Simulation summary

We ran DFT-PBE on PtNiCu (P3m1) (remark: doubtful) and found that its density of states within about 0.4 eV of the Fermi level is 1.044 states/eV per atom and its spin polarisation near the Fermi level is -44.10 %. We ran revTPSS on Ta4MoWCo2 (P4/mmm) (1 + 1 superlattice) and found that its density of states within about 0.4 eV of the Fermi level is 0.604 states/eV per atom, its spin polarisation near the Fermi level is 38.06 % and its largest spin moment on one atom is 1.187 μB. When Al₃Sn (I4/mmm) is calculated with DFT (r2SCAN), the density of states within about 0.4 eV of the Fermi level is 0.405 states/eV per atom. We ran DFT-PBEsol on TaSnC2 (P3m1) (2 + 2 superlattice) and found that its density of states within about 0.4 eV of the Fermi level is 0.239 states/eV per atom. When WMoCo6 (P-6m2) is calculated with DFT (LDA), the density of states within about 0.4 eV of the Fermi level is 0.962 states/eV per atom, the spin polarisation near the Fermi level is -2.43 % and the largest spin moment on one atom is 0.188 μB. We ran DFT-PBEsol on NiWNb₂Mo₄ (P4/mmm) (1 + 1 superlattice) and found that its density of states within about 0.4 eV of the Fermi level is 0.998 states/eV per atom. When Au₂AlPbO₄ (P-3m1) (1 + 1 superlattice) is calculated with TPSS, the density of states within about 0.4 eV of the Fermi level is 0.219 states/eV per atom. When TaSnSe₂S₂ (Pm) (1 + 1 superlattice) is calculated with PBE+D3(BJ), the density of states within about 0.4 eV of the Fermi level is 0.320 states/eV per atom. We ran DFT (r2SCAN) on RuCoZnGe (F-43m) and found that its density of states within about 0.4 eV of the Fermi level is 0.390 states/eV per atom. Experiment gives Au (Fm-3m) a plasma energy of 9.06 eV (Drude fit to measured dielectric function). When Au (Fm-3m) is calculated with DFT (r2SCAN), the density of states within about 0.4 eV of the Fermi level is 0.270 states/eV per atom, the Drude plasma energy (mean over directions) is 9.110 eV and the resistivity times mean free path, ρλ (mean over directions) is 8.548 10⁻¹⁶ Ω m². We ran DFT-PBEsol on Fe2Pt4CuNi (Pmma) (2 + 2 superlattice) and found that its density of states within about 0.4 eV of the Fermi level is 0.887 states/eV per atom, its spin polarisation near the Fermi level is -51.00 % and its largest spin moment on one atom is 3.246 μB. We ran DFT (r2SCAN) on ZrTiN₂ (P-6m2) (1 + 1 superlattice) and found that its density of states within about 0.4 eV of the Fermi level is 0.296 states/eV per atom. When Ir2Pd3 (Immm) is calculated with DFT (r2SCAN), the density of states within about 0.4 eV of the Fermi level is 1.274 states/eV per atom. We ran DFT-PBEsol on PbSiGe₂ (P3m1) and found that its density of states within about 0.4 eV of the Fermi level is 0.164 states/eV per atom. We ran DFT-PBEsol on NbWAl₁₀ (P312) (1 + 1 superlattice) (remark: doubtful) and found that its density of states within about 0.4 eV of the Fermi level is 0.311 states/eV per atom. When Zr₂SSe₃ (P-3m1) is calculated with rVV10 (remark: doubtful), the density of states within about 0.4 eV of the Fermi level is 0.267 states/eV per atom. We ran DFT-PBE on CrN (P6₃/mmc) and found that its density of states within about 0.4 eV of the Fermi level is 0.599 states/eV per atom. We ran DFT-PBEsol on MoAlN2 (P3m1) and found that its density of states within about 0.4 eV of the Fermi level is 0.621 states/eV per atom. When Hf₂S₂TeSe (P3m1) (3 + 3 superlattice) is calculated with PBE+D3(BJ), the density of states within about 0.4 eV of the Fermi level is 0.165 states/eV per atom. We ran DFT-PBE on TiTaWVC₂ (Pm) (2 + 2 superlattice) (remark: doubtful: the average over energy may be far from the value at the Fermi level itself, and can even change the other way) and found that its density of states within about 0.4 eV of the Fermi level is 0.469 states/eV per atom. When Cd₂MnNiO₄ (P3m1) (1 + 1 superlattice) is calculated with DFT-PBE (remark: not the ground state), the density of states within about 0.4 eV of the Fermi level is 0.398 states/eV per atom, the spin polarisation near the Fermi level is -36.12 % and the largest spin moment on one atom is 4.133 μB. When TiCrN2 (P4/mmm) (1 + 1 superlattice) is calculated with DFT-PBE, the density of states within about 0.4 eV of the Fermi level is 0.411 states/eV per atom, the spin polarisation near the Fermi level is 4.71 % and the largest spin moment on one atom is 2.356 μB. When PdRh (R-3m) (1 + 1 superlattice) is calculated with DFT-PBEsol, the density of states within about 0.4 eV of the Fermi level is 1.636 states/eV per atom, the Drude plasma energy (mean over directions) is 7.805 eV, the Drude plasma energy (in the basal plane) is 7.685 eV, the Drude plasma energy (along c) is 8.039 eV, the resistivity times mean free path, ρλ (mean over directions) is 3.909 10⁻¹⁶ Ω m² and the resistivity times mean free path, ρλ (in the basal plane) is 3.997 10⁻¹⁶ Ω m². We ran DFT (LDA) on Ga4PAsBiSb (Cm) (1 + 1 superlattice) and found that its density of states within about 0.4 eV of the Fermi level is 0.097 states/eV per atom.